Cr solute atom at the Σ3 (112) symmetric tilt grain boundary about [1$\bar{1}$0] in fcc Cu, 0.63 nm² per solute atom / r²SCAN (remark: this method missed its lab check) / lowest segregation energy, referenced to a substitutional site in bulk Cu (negative values favour segregation): -0.18 eV